Calculated properties

the transition state in the aqueous cleavage of the Si-O bond of Si(CH2Cl)(CH3)2-OSiH3 (a cluster model of a silylated oxide or low-k film) by acid hydrolysis with H3O⁺ (3 further explicit waters, etchant at 1 mol/L, direct path with no adduct; at this point: Si-O forms, Si-O breaks and H transfer) was studied in ωB97M-V/SMD//B3LYP-D4, where its Si-O WBO (bond to leaving group) equals 0.52, its intrinsic atomic orbital (IAO) charge on the Si center equals 1.52 e, its intrinsic atomic orbital (IAO) charge of the departing oxygen equals -0.86 e and its Si-O Wiberg bond order (forming bond) equals 0.09.
the aqueous cleavage of the Si-O bond of SiH2(GeH3)-OH (a cluster model of SiGe) by H3PO4 (3 further explicit waters, etchant at 1 mol/L, direct path with no adduct) was studied in PBE0-D3(BJ)/SMD//B3LYP-D4 (remark: this method missed its lab check), where its Gibbs free energy of association of the separated reactants into the reactant complex at 25 °C equals 19.8 kJ mol⁻¹, its relative free energy of the TS (Si-O formation, Si-O cleavage and 3 H transfers, separated reactants = 0, 25 °C) equals 63.4 kJ mol⁻¹ and its ΔG of the product complex vs. separated reactants (25 °C) equals 1.9 kJ mol⁻¹.
F on O's site next to Ti on Hf's site in HfZrO4 (space group Pc) (polar orthorhombic phase, Hf and Zr in alternate (001) planes, charge -1, spin 1, on the O site with 2 Hf and 1 Zr at a mean 2.11 Å, about C1 symmetry, nucleus: Hf with 7 O at 2.06 to 2.29 Å, 3.5 Å from the atom with the most spin) was studied in r²SCAN on HSE06 geometries (remark: hardly checked against measurements for such a metal; the isotropic part lacks core polarization), where its isotropic hyperfine coupling constant of ¹⁷⁷Hf equals 2.74 MHz and its ¹⁷⁷Hf anisotropic hyperfine parameter b (A∥ = a + 2b) equals 0.14 MHz.
Within LAK on r²SCAN geometries, an O atom (bonded to 2 In and 2 Ga at 1.83 to 2.45 Å) in amorphous In-Ga-Zn oxide (In:Ga:Zn = 4:1:1) (defect-free, quenched sample 6) (remark: such values missed their lab check; a learned potential made the glass) is found to have a ¹⁷O NMR quadrupolar coupling parameter C_Q of -3.37 MHz.
the short-circuited Mo(110)/Pca2_1-Hf0.5Zr0.5O2(001)/Mo(110) heterostructure (8 cation planes, ordered alloy film, bcc Mo strained in-plane to the film, monodomain with abrupt interfaces, P from cubic fluorite, top electrode's first atomic layer swapped entirely for Pt, up-polarized (toward the top interface)) was studied in r²SCAN+rVV10 (remark: not checked against measurements; an electrode reconstructed), where its out-of-plane electric field in the film (negative when opposite to the polarization) equals 7.9 MV/cm.
A Zn atom (bonded to 4 O; 3.17 Å from the defect) at an O vacancy holding two H (charge 0; as two H on metals; the missing O was bonded to 2 Ga and 1 Zn; nearest metals Zn at 1.7 Å, Ga at 2.3 Å, Ga at 2.3 Å, Zn at 3.4 Å and Ga at 3.4 Å) in amorphous oxide of Ga and Zn in the atomic ratio 1:2 was studied in LAK on r²SCAN geometries (remark: such values missed their lab check; a learned potential made the glass), where its electric quadrupole interaction constant C_Q(⁶⁷Zn) equals -17.1 MHz.
Within HSE06 on r²SCAN geometries, an O atom (bonded to 4 In; 3.48 Å from the defect) at interstitial H (charge -1; as a hydroxyl; nearest metals In at 2.6 Å, In at 2.6 Å, In at 2.7 Å, In at 2.8 Å and In at 3.1 Å) in non-crystalline In–Ga–Zn oxide with [In]:[Ga]:[Zn] = 10:1:1 (remark: such values missed their lab check; a learned potential made the glass; it may ionize in a larger cell; metals trap two of the electrons, and in HSE06 such forms are almost never as stable as charge +1) is found to have a ¹⁷O NMR quadrupolar coupling parameter C_Q of 1.77 MHz.
The reaction S-S + H2O → S-OH + H-S of one molecule with one S-S bond in non-crystalline GeS2 (at one 2.05 Å bond picked for a low product, with the attacked S bonded to 2 S, and the leaving S to 1 S and 1 Ge at an angle of 98° to the bond) was studied in r²SCAN on r²SCAN+rVV10 geometries (remark: not checked against measurements; a learned potential made the glass), where its pre-reaction complex (PRC) formation energy from the free gas molecule and the empty glass host equals -0.26 eV.
Within r²SCAN+rVV10, diamond(100)-(2×1), with one H on each dimer atom, after adsorbing 3.0 HCl per nm² (1.01 nm² cell) (remark: a rebuilt layer, which a real surface needn't reach) is found to have a mean Bader charge before modification of surface C bonded to 1 Cl of the added atoms of 0.01 e, a mean atoms-in-molecules (AIM) Bader charge after the modification for surface C having 1 added Cl in its coordination shell of 0.08 e, a mean interatomic distance, prior to modification, along the C–C back bonds that stay intact, for surface C binding 1 added Cl of 1.566 Å and a mean bond distance from surface C carrying 1 added Cl to its back-bonded C neighbours, intact bonds, after modification of 1.572 Å.
gaseous Mo(OMe)3 (name: trimethoxomolybdenum) was studied in binary-encounter-Bethe (BEB) theory on G0W0 levels//ωB97X-D3(BJ) (remark: not checked against measurements), where its ⟨σ_ion v⟩ for Maxwellian electrons at kT_e = 2 eV equals 8e-16 m³/s, its ⟨σ_ion v⟩ for Maxwellian electrons at kT_e = 3 eV equals 5.3e-15 m³/s, its ⟨σ_ion v⟩ for Maxwellian electrons at kT_e = 5 eV equals 3e-14 m³/s and its ⟨σ_ion v⟩ for Maxwellian electrons at kT_e = 10 eV equals 1.4e-13 m³/s.
The band of the Si-Cl stretch of Cl bonded to Si (one mode per cell) at the reacting site before the step Cl* + H* → HCl(g) (at two bonded surface atoms (Si-Cl and Ge-H)) on Si(110) surface with all other sites capped by H (lateral cell size 1.3 nm²) was studied in r²SCAN+rVV10, where its mean internuclear distance r of the bonds taking part in the stretch equals 2.087 Å and its Cartesian interatomic force constant along the bond equals 12.8 eV/Å².
Within DFT (r2SCAN), Au on Si's site in 3C-SiC (space group F-43m) (net spin 2 μB at charge -1 and 1 μB at charge -2) (remark: the spin is unsure; one charge would lose its carrier to a band; this method missed its lab check) is found to have a (-1/-2) defect level above the top of the valence band of 1.83 eV and a (-1/-2) defect level below the bottom of the conduction band of -0.10 eV.
Within rev-vdW-DF2, SiHI2 adsorbed on Si-terminated MnP-type RhSi(011) (axes b < a < c) precovered with 4.4 PF3 per nm² (simulation cell of 1.58 nm² in the surface plane) is found to have a minimum adsorbate–surface I–Rh distance of 2.76 Å, a shortest adsorbate-surface Si-Si bond length of 2.42 Å, a longest I-Si bond length in the adsorbate of 2.57 Å and a Si–H bond length in the adsorbate of 1.49 Å.
An F atom (bonded to Si; one of 4 alike) of intact adsorbed SiF4 on hydroxylated wurtzite ZnO(0001), with 5.6 bridging OH per nm² (coverage 0.92 per nm²) was studied in r²SCAN ΔSCF on r²SCAN+rVV10 geometries (remark: not checked against measurements; the slab has an unscreened polarization field; a bond of the surface opens), where its F 1s binding energy shift relative to F bonded to Si in gas-phase SiF4 equals -4.56 eV, its initial-state component of the F 1s binding energy shift with respect to F bound to Si in gaseous SiF4 equals -3.19 eV and its final-state effect on the F 1s core-electron binding energy shift from F bonded to Si in gaseous SiF4 equals -1.37 eV.
Within binary-encounter-Bethe (BEB) theory on G0W0 levels//ωB97X-D3(BJ), gaseous Mo(allyl)2 (name: bis(allyl)molybdenum) (remark: not checked against measurements; a ground state's spin is unsure) is found to have a total electron-impact ionization cross section at the peak of 24.7 Å² and an electron energy at the peak of the ionisation cross section of 66 eV.
Within binary-encounter-Bethe (BEB) theory on G0W0 levels//ωB97X-D3(BJ), gaseous In(NH2)(NHtBu)2 (name: amidobis(tert-butylamido)indium) (remark: not checked against measurements) is found to have a total electron ionization cross section at 70 eV of 36.4 Å², a total electron ionization cross section at 100 eV of 35.5 Å², a total electron ionization cross section at 200 eV of 28.3 Å², a total electron ionization cross section at 500 eV of 16.8 Å² and a total electron ionization cross section at 1000 eV of 10.2 Å².